Computed values

r²SCAN+rVV10 with HSE06 band edges predicts that WN(0001) [P-6m2]/Mg3Nb6O11(11-20) [P-3m1] (remark: this method failed a lab check: a barrier's change between two metals on one substrate) has an n-SBH of 0.58 eV and a p-SBH of 0.60 eV. r²SCAN+rVV10 with HSE06 band edges gives W(111) [Pm-3n]/LaOF(101) [P4/nmm] (remark: this method failed a lab check: a barrier's change between two metals on one substrate) an n-SBH of 2.35 eV and a p-SBH of 4.05 eV. r²SCAN+rVV10 with HSE06 band edges predicts that Mo(110) [Im-3m]/CaIn2P2(0001) [P63/mmc] (remark: this method failed a lab check: a barrier's change between two metals on one substrate) has an n-SBH of 1.22 eV and a p-SBH of -0.08 eV. r²SCAN+rVV10 with HSE06 band edges predicts that the single-layer α-In2Se3 (octahedral In down)/Cr(100) interface (remark: the sheet didn't stay whole; this method failed a lab check: a barrier's change between two contacts, against spectra) has an n-SBH of 0.241 eV and a p-SBH of 1.296 eV.